Calculated properties

Calculations on Nb3N [#187] with rMS-RPBEl yield a ΔEf of -0.32 eV/atom.
Calculations on TaNiCoCu3 [#160] with r²SCAN yield a crystallographic density Dx of 11.23 g/cm3, an average nearest-neighbour interatomic distance of 2.446 angstrom, an a of 4.639 angstrom, a cell parameter along the c axis of 11.65 angstrom, an average bond length from Cu to its 6 closest atoms of 2.332 angstrom and an average bond length from Co to its 6 closest atoms of 2.358 angstrom.